Computed values

YbLu3Co8 in P-4m2
functional: MACE-MPA-0 (machine-learned potential)
transverse speed of sound in a polycrystal: 1.831 km/s
elastic Debye temperature: 249.8 K

PbCd5Se6 in No. 12
functional: r²SCAN
transverse speed of sound in a polycrystal: 2.044 km/s
elastic Debye temperature: 235.8 K

AlB4N5 in No. 44
functional: PBEsol
transverse speed of sound in a polycrystal: 8.753 km/s
elastic Debye temperature: 1524 K

Sr2PtCo3 in R-3m
functional: PBEsol
transverse speed of sound in a polycrystal: 1.988 km/s
elastic Debye temperature: 257.4 K